| crystal | case | theory | remark | reaction threshold energy from thermochemistry at 0 K [eV] |
|---|---|---|---|---|
| gas-phase dissociative electron attachment e⁻ + SbH2(OSiMe3) → SbH(OSiMe3) + H⁻ | - | r2SCAN-D4//ωB97X-D3(BJ) | not checked against measurements | 1.95 |
| gas-phase dissociative ionization e⁻ + Hf(NMe2)3(OAc) → Hf(NMe2)2(OAc) + NMe2⁺ (rearranged) + 2 e⁻ | - | ωB97M-V//ωB97X-D3(BJ) | not checked against measurements | 9.97 |
| gas-phase ion-pair formation e⁻ + Ti(OtBu)4 → Ti(OtBu)3⁺ + OtBu⁻ + e⁻ | - | B2GP-PLYP-D3(BJ)//ωB97X-D3(BJ) | not checked against measurements | 8.60 |
| gas-phase electron-impact dissociative ionization e + PCl₂(NiPr₂) → PCl₂⁺ + NiPr₂ + 2e | - | B2GP-PLYP-D3(BJ)//ωB97X-D3(BJ) | not checked against measurements | 11.70 |
| gas-phase dissociative ionization e⁻ + PCl2(OtBu) → PCl(OtBu) + Cl⁺ + 2 e⁻ | - | CCSD(T)//ωB97X-D3(BJ) | not checked against measurements | 16.33 |
| gas-phase dissociative electron attachment e⁻ + ScCl2(OtBu) → ScCl(OtBu) + Cl⁻ | - | r2SCAN-D4//ωB97X-D3(BJ) | not checked against measurements | 1.73 |
| gas-phase dissociative ionization e⁻ + NbCl5(NCMe) → NbCl4(NCMe)⁺ + Cl + 2 e⁻ | NCMe: acetonitrile | PBE0-D3(BJ)//ωB97X-D3(BJ) | not checked against measurements | 9.88 |
| gas-phase dissociative electron attachment e⁻ + Pd(OH)(hfac) → Pd(OH)⁻ + hfac | hfac: hexafluoroacetylacetonato | B2GP-PLYP-D3(BJ)//ωB97X-D3(BJ) | not checked against measurements | 1.65 |
| gas-phase dissociative ionization e⁻ + PMe2(NEtMe) → PMe(NEtMe)⁺ + CH3 + 2 e⁻ | - | ωB97M-V//ωB97X-D3(BJ) | not checked against measurements | 9.04 |
| the gas-phase dissociative electron attachment e⁻ + BMe2(OPh) → BMe2⁻ + OPh | - | PBE0-D3(BJ)//ωB97X-D3(BJ) | not checked against measurements | 4.97 |
| electron-induced dipolar dissociation of gaseous La(OAc)₃ into La(OAc)₂⁺ and OAc⁻ | - | r2SCAN-D4//ωB97X-D3(BJ) | not checked against measurements | 7.57 |
| gas-phase ion-pair formation e⁻ + HfCl2(NMe2)2 → HfCl2(NMe2)⁻ + NMe2⁺ (rearranged) + e⁻ | - | ωB97M-V//ωB97X-D3(BJ) | not checked against measurements | 9.06 |
| Si(tBu)F₃ + e⁻ → SiF₃ + (CH3)3C⁻ (gas phase) | - | CCSD(T)//ωB97X-D3(BJ) | not checked against measurements | 4.00 |
| gas-phase dissociative ionization e⁻ + PtMe3(NH2) → PtMe2(NH2) + CH3⁺ + 2 e⁻ | - | r2SCAN-D4//ωB97X-D3(BJ) | not checked against measurements | 11.98 |
| gas-phase dissociative electron attachment e⁻ + La(OH)(OEt)2 → La(OEt)2 + OH⁻ | - | r2SCAN-D4//ωB97X-D3(BJ) | not checked against measurements | 3.35 |
| the gas-phase dissociative electron attachment e⁻ + Sn(OEt)4 → Sn(OEt)3⁻ + OEt | - | ωB97M-V//ωB97X-D3(BJ) | not checked against measurements; a structure keeps a stray imaginary mode | -0.01 |
| the gas-phase dissociative ionization e⁻ + Mo(vtms)(CO)5 → Mo(vtms)(CO)4 + CO⁺ + 2 e⁻ | vtms: vinyltrimethylsilane | B2GP-PLYP-D3(BJ)//ωB97X-D3(BJ) | not checked against measurements; a structure keeps a stray imaginary mode | 15.29 |
| the gas-phase dissociative electron attachment e⁻ + Hf(NHtBu)(OMe)3 → Hf(NHtBu)(OMe)2 + OCH3⁻ | - | r2SCAN-D4//ωB97X-D3(BJ) | not checked against measurements | 3.49 |
| gas-phase ion-pair formation e⁻ + GeCl2(SMe2) → GeCl(SMe2)⁺ + Cl⁻ + e⁻ | - | CCSD(T)//ωB97X-D3(BJ) | not checked against measurements | 6.77 |
| gas-phase ion-pair formation e⁻ + SiH2(NMe2)2 → SiH2(NMe2)⁻ + NMe2⁺ (rearranged) + e⁻ | - | ωB97M-V//ωB97X-D3(BJ) | not checked against measurements | 8.58 |
| gas-phase dissociative electron attachment e⁻ + Mo(vtms)(CO)5 → Mo(CO)5⁻ + SiMe3(vinyl) | vtms: vinyltrimethylsilane | ωB97M-V//ωB97X-D3(BJ) | not checked against measurements | -0.51 |
| electron-induced dipolar dissociation of gaseous Y(NCO)₃ into Y(NCO)₂⁺ and NCO⁻ | - | CCSD(T)//ωB97X-D3(BJ) | not checked against measurements | 8.18 |
| gas-phase ion-pair formation e⁻ + CoCp(py) → Co(py)⁺ + Cp⁻ + e⁻ | py: pyridine | ωB97M-V//ωB97X-D3(BJ) | not checked against measurements | 7.20 |
| the gas-phase dissociative ionization e⁻ + Co(NMe2)2 → Co(NMe2) + NMe2⁺ (rearranged) + 2 e⁻ | - | CCSD(T)//ωB97X-D3(BJ) | not checked against measurements; a ground state's spin is unsure | 8.88 |